Formula  Symmetry  Case  Theory  Remark  Result
initially bare Al(110), then modified (added Br: 6.7 per nm²)  -  recoil ejection of Al from the surface, kick along the outward normal to the Al atom, which has 7 Al-Al and 2 Al-Br bonds to the surface and lies 2.24 Å below the highest atom, 0.90 nm² cell at 0 K, one trajectory after a recoil of 9.541 eV, the departing fragment being the kicked atoms with any ligands that hung on them, less any that have broken away  r2SCAN molecular dynamics  -  surface-ward force on the departing fragment at 239.16 fs -1.01 eV/Å; surface-ward force on the departing fragment at 256.16 fs -0.77 eV/Å
gaseous Rh(CO)  -  name: carbonylrhodium  binary-encounter-Bethe (BEB) theory on G0W0 levels//ωB97X-D3(BJ)  not checked against measurements  50 eV total electron ionisation (EI) cross-section 9.83 Å²; 70 eV total electron ionisation (EI) cross-section 10.4 Å²; 100 eV total electron ionisation (EI) cross-section 10.2 Å²; 200 eV total electron ionisation (EI) cross-section 8.44 Å²; 500 eV total electron ionisation (EI) cross-section 5.15 Å²; 1000 eV total electron ionisation (EI) cross-section 3.17 Å²
isolated Ag_ad on Au(111) (biaxial tension, ε = 1.5%)  -  -  r2SCAN+rVV10  this method missed its lab check on metal adatoms  energy of adsorption from the free atom (negative for stable adsorption) -2.616 eV
Si(110), with one F on each top Si atom  -  etch step F(g) → F (on its neighbour Si), with the surface's Si-Si parted (the first reaction of F• near the Si-Si chain bond of (*Si)(*SiF)2SiF), 1.25 nm² cell  HSE06-D3(BJ)//r2SCAN+rVV10  not checked against measurements  energy of the product relative to the separated reactants -3.32 eV
atomic Si adsorbed on Co/Si-terminated CoSi(100) precovered with 13.7 Si per nm²  -  1.17 nm² of surface per periodic cell  rev-vdW-DF2  this method missed its lab check on clean surfaces; the surface itself rearranges  formation energy w.r.t. SiH4(g) + H2(g) 0.03 eV; weakening of adsorption relative to the clean surface (positive if weaker) 0.34 eV
IrSi  Pnma  unsupported (001) film with a thickness of 1.88 nm, made, atomic layers: 24, termination: Si on Ir (both faces), unrelaxed first interlayer spacing: 0.89 Å, temperature: 300 K, current direction: [100]  r²SCAN  not checked against measurements  ballistic-limit G/W 3.75 G₀/nm; area-specific ballistic conductance G_bal/A 0.154 ×10¹⁵ S/m²; ballistic conductance per area normalized to the bulk value 0.821; bulk-normalized conductivity (CRTA, same τ as bulk) 0.531
reaction Zr(N(CH3)2)2* → Zr(N(CH3)2)* + N(CH3)2* on Al-terminated D023-ZrAl3(110)  -  -  r2SCAN+rVV10//rev-vdW-DF2  this method puts whole depositions too far uphill  reaction energy for separately adsorbed reactants and products 0.01 eV
zinc-blende GaP  F-43m  Si on Ga's site next to Te on P's site, charge +1, spin 1/2, about C3v symmetry, nucleus: Te with 3 Ga at 2.64 Å and 1 Si at 2.87 Å, part of the defect, 2.87 Å from the atom with the most spin  HSE  this charge is never the stable one; the isotropic part lacks core polarization; in a test radical the isotropic part was over 25% off the all-electron value  ¹²⁵Te isotropic hyperfine parameter a -1209 MHz; anisotropic ¹²⁵Te hyperfine constant b (A∥ = a + 2b) -26.8 MHz
cleavage of the Ge–Si bond by HF in water for the Ge(SiH3)(OH)2-SiH3 cluster model of SiGe  -  4 additional explicit water molecules, 1 M etchant, direct pathway without adduct formation  PBE0-D3(BJ)/SMD//B3LYP-D4  this method missed its lab check  G_rel of the reactant complex (RC) at 25 °C, with the infinitely separated reactants set to zero 15.5 kJ/mol; Gibbs free energy change from the isolated reactants to the first transition state, where the germanium–fluorine bond forms and the germanium–silicon bond breaks, at 25 °C 144.9 kJ/mol; free energy at 25 °C of the bond-cleaved intermediate with a new group on the centre, relative to the isolated reactants 140.5 kJ/mol; free energy at 25 °C of the second activated complex (2 hydrogen transfers) relative to the sum of the individual reactant free energies 140.9 kJ/mol; G_rel of the product complex (25 °C, reference: infinitely separated reactants) -0.9 kJ/mol
a-InGaZnO4 surface at a coverage of 6.9 OH/nm²  -  band of the Ga-O stretch of O bonded to Ga and Hf (mixed with the Hf-O stretch of O bonded to Ga and Hf; one mode per cell) at the reacting site after the step O-H* + HfCl4 → O-HfCl3* + HCl, cell covering 1.2 square nanometres  rev-vdW-DF2  one small patch, and a learned potential made the glass; the product may have lower forms  bond length averaged over the stretching bonds 1.852 Å
AlN  -  Os substitutional on Al, charge +3, spin 1, about C3v symmetry, nucleus: N with 4 Al at 1.87 to 1.98 Å, 2.91 Å from the atom with the most spin  PBEsol on HSE06 geometries  -  isotropic ¹⁴N hfcc -0.49 MHz; axial part b of the ¹⁴N hyperfine interaction (A∥ = a_iso + 2b) 0.04 MHz; ¹⁴N nuclear quadrupole coupling constant 0.68 MHz; spin density integrated over the atom's Voronoi cell -0.005 electrons
bare (111)-oriented iridium surface  -  O atom (bonded to C and Ti) of intact adsorbed Ti(OiPr)4, surface concentration Γ = 0.63 nm⁻²  r2SCAN ΔSCF on r2SCAN+rVV10 geometries  not checked against measurements; a charge-transfer final state, so the main line may lie higher  core-level O 1s binding-energy shift (relative to O bonded to C and Ti in gaseous Ti(OiPr)4, after adding the adsorbate-free surface's work function) 0.60 eV; final-state (screening) part of the O 1s shift (relative to O bonded to C and Ti in gaseous Ti(OiPr)4, after adding the adsorbate-free surface's work function) -1.94 eV
bare (10-10)-oriented GaN substrate  -  etch step NF3(g) → 3 F (each on 1 Ga) + N (on 1 N), which frees N2, with the surface's Ga-N formed, and Ga-N and Ga-N parted (NF3 breaking its N-F bond), computational cell spanning 0.99 nm² in the surface plane  RPBE//r2SCAN+rVV10  not checked against measurements  reactant adsorption energy (negative if bound) 0.17 eV; energy change on forming the product from the separated reactants -7.38 eV
rock salt-type ZnO:Mn (33.3% of cations)  -  fully relaxed, single Zn32Mn16O48 SQS  r2SCAN+rVV10  -  mean Zn charge state from Bader partitioning, positive for electron loss 1.32 e; mean Mn charge state from Bader partitioning, positive for electron loss 1.48 e; mean O charge state from Bader partitioning, positive for electron loss -1.37 e
SiO2 layer on the (1-100) surface of GaN  -  Si atom (bonded to 3 O at 1.62 to 1.65 Å and 1 Si at 2.41 Å; 1.3 Å from the defect's centre; 3.6 Å into the amorphous SiO2 from the interface) at an O vacancy (charge 0; 4.3 Å into the amorphous SiO2 from the interface) in a stack  PBEsol ΔSCF on HSE06 geometries  atoms' shifts narrowly missed their lab check; one small model of the interface; the frozen core made Si's shifts 12% too large in test molecules  Si 2p chemical shift from the average binding energy in the bulk-like region of the amorphous SiO2 in the absence of the defect -0.73 eV; Si 2p core-level shift in the initial-state approximation, relative to the average for atoms inside the amorphous SiO2 in the absence of the defect -0.16 eV; screening contribution to the Si 2p binding-energy shift with respect to the average inside the a-SiO2 without the defect -0.57 eV
loss of C2H5 from adsorbed Al(C2H5)3, giving Al(C2H5)2* and C2H5*, on Al-terminated Al3Ta(110) already carrying 5.0 C2H5 per nm²  -  1.4 nm² of surface per periodic cell  r2SCAN+rVV10//rev-vdW-DF2  the same calculation in rev-vdW-DF2 missed its lab check on clean surfaces' barriers; the layer rearranges into a higher form than its reference, and a lower one may exist; no saddle, and the path may rise further  apparent activation energy along the proposed path, relative to the reactant in the gas phase 0.99 eV